crystal  case  method  remark  result
the gas-phase dissociation n-C3F7OCF=CF2⁻ → CF2CFOCF2CF2⁻ + CF3  parent molecule: perfluoro(propyl vinyl ether)  ωB97M-V//ωB97X-D3(BJ)  not checked against measurements  energy change on dissociation at 0 K 2.33 eV
a single Ir adatom on Rh(110)  -  PBEsol  the same calculation in r2SCAN+rVV10 missed its lab check on metal adatoms; functionals disagree on its spin  energy change on adsorbing an isolated atom on the surface (negative if bound) -7.211 eV
gas-phase reaction Ta(nBu)Cl4 → TaCl4 + nBu  -  a collision-limit estimate on CCSD(T)//PBE0-D3(BJ)  not checked against measurements  log10 of an upper bound on the high-pressure rate constant in s⁻¹ at 200 °C -4.2; log10 of an upper bound on the high-pressure rate constant in s⁻¹ at 300 °C 0.1; log10 of an upper bound on the high-pressure rate constant in s⁻¹ at 400 °C 3.1
aqueous [Al(C2H6O2)(H2O)5]³⁺ ion  octahedral, singlet, ligand bound by 1 alcohol OH, protonated at alcohol O and coordinated alcohol O; ligand, in any protonation state: ethylene glycol  B3LYP-D4/C-PCM with 12 explicit outer waters  -  mean bond length from Al to the ligand's alcohol OH 1.933 Å; d_avg(Al–OH₂) 1.903 Å; total number of HBs donated to the outer solvating waters 11; number of HOH···solute hydrogen bonds from the outer waters 3
CH4* on Hf/N-terminated HfN(100)  -  r²SCAN+rVV10//rev-vdW-DF2  the same calculation in rev-vdW-DF2 missed its lab check on binding energies; the program warned about an electronic state  harmonic Gibbs free energy of adsorption at 10 Pa and 200 °C 0.63 eV; harmonic Gibbs free energy of adsorption at 10 Pa and 300 °C 0.81 eV; harmonic Gibbs free energy of adsorption at 10 Pa and 400 °C 0.98 eV
β-Si3N4  defect pair of P incorporated on the Si sublattice and an interstitial H atom, charge -1, spin 1/2, about C1 symmetry, nucleus: N with 2 Si at 1.74 Å and 1 P at 1.76 Å, 1.76 Å from the atom with the most spin  PBEsol on HSE06 geometries  this charge is never the stable one  ¹⁴N isotropic hyperfine coupling constant -0.39 MHz; dipolar hyperfine coupling T of ¹⁴N (A∥ = A_iso + 2T) 2.54 MHz; ¹⁴N nuclear quadrupole coupling constant -2.61 MHz; spin density integrated over the atom's Voronoi cell 0.058 electrons
gaseous TiCl3(OCH2CF3)  name: trichloro(2,2,2-trifluoroethoxo)titanium  PBE0-D3(BJ)//ωB97X-D3(BJ)  not checked against measurements  VIE 11.09 eV; adiabatic ionization energy (AIE) including structural rearrangement of the cation 10.57 eV; vertical first electron affinity 1.79 eV; AEA 2.58 eV; anion vertical detachment energy 3.19 eV
biaxially strained H-covered Si(001)-(2×1), ε = +3.0%  reaction BH3(g) + H* → BH2* + H2(g) (exchange with a surface group; the two bonds swap partners) at a surface Si atom, slab model with a 2.51 nm² lateral cell  ωB97M-V//r²SCAN+rVV10  not checked against measurements  pre-reaction adsorption energy, negative when bound -0.70 eV; E(separated products) − E(separated reactants) 0.05 eV; reaction energy from separated reactants to adsorbed products, before desorption -0.01 eV; energy required to desorb the gaseous product 0.06 eV
gaseous SiMe(OEt)2  name: diethoxo(methyl)silicon  ωB97M-V without VV10//ωB97X-D3(BJ)  not checked against measurements  rotationally averaged electronic polarisability in the static limit 15.5 Å3
second transition state in the aqueous cleavage of the B-F bond of [B(OH)2F-F]⁻ by OH⁻  3 further explicit waters, etchant at 1 mol/L, dissociative path; at this point: B-O forms and H transfer  B3LYP-D4/C-PCM  continuum solvation is poor at so high a charge  interatomic distance r(B-F) for the bond to the departing group 3.719 Å; unsigned wavenumber of the imaginary mode 247 cm⁻¹; B-O distance (forming bond) 1.980 Å; ∠(incoming group···central atom–leaving group) 39 degrees
the gas-phase reaction Cu(dmae) → Cu + dmae  dmae: 2-dimethylaminoethoxo  ωB97M-V//PBE0-D3(BJ)  not checked against measurements  DH_298 (bond dissociation enthalpy) 302.2 kJ/mol; reaction Gibbs free energy at 298 K and 1 bar 260 kJ/mol; reaction Gibbs free energy at 500 K and 1 bar 231 kJ/mol; reaction Gibbs free energy at 700 K and 1 bar 202 kJ/mol
pristine Cu(100)  ordered monolayer of the phosphonic acid C4H11O3P (R-PO(OH)2 → RPO3* + H2, R = butyl)  BEEF-vdW on rev-vdW-DF2 geometries  this kind of calculation missed its lab check  molecular areal density of lowest energy per molecule (candidates 3.94, 4.51 and 5.26) 3.94 molecules/nm²
a-InGaO (In:Ga = 1:1)  In atom (bonded to 4 O and 1 H; to 5 O without the defect; 1.96 Å from the defect) at an O vacancy holding one H (charge +1; as H on metal; the missing O was bonded to 3 In; nearest metals In at 2.0 Å, In at 2.1 Å, In at 2.5 Å, Ga at 3.2 Å and In at 3.5 Å)  r2SCAN  such values missed their lab check, which had only other elements; a learned potential made the glass; the sign means little, as η is near 1  QCC C_Q for In-115 258 MHz; quadrupolar asymmetry parameter η_Q 0.91
non-crystalline In–Ga–Zn oxide with [In]:[Ga]:[Zn] = 1:3:2  O atom (bonded to 4 Zn; 3.94 Å from the defect) at an O vacancy holding two H (charge +2; as one H on metal and a hydroxyl; the missing O was bonded to 2 Ga and 1 Zn; nearest metals Ga at 1.9 Å, Ga at 2.0 Å, Zn at 2.9 Å, Ga at 3.3 Å and Ga at 3.3 Å)  LAK on r²SCAN geometries  such values missed their lab check; a learned potential made the glass  ¹⁷O quadrupole coupling C_Q (eQV_zz/h) -1.28 MHz
H-transfer step from adsorbed CH2CHCHCHO to the Ir(211) surface, CH2CHCHCHO* → CH2CHCHCO* + H*  -  optB88-vdW//rev-vdW-DF2  the same calculation in rev-vdW-DF2 missed its lab check  activation energy from the adsorbed reactant 0.78 eV
bare Mo(110)  reaction MoCp2H2 → C10H11Mo* + H* (by C-H scission; MoCp2H2 = bis(cyclopentadienyl)dihydridomolybdenum) at a full inhibitor layer of acetic acid (bound by AcOH → C2H3O* + O* + ½ H2; 3.9 per nm²), less one molecule per cell,, 1.54 nm² cell  r²SCAN+rVV10  the inhibitors move aside, over an unknown barrier  reacting C–H bond distance at the saddle point 1.47 Å; reacting H–Mo bond distance at the saddle point 2.72 Å; reacting C–Mo bond distance at the saddle point 2.53 Å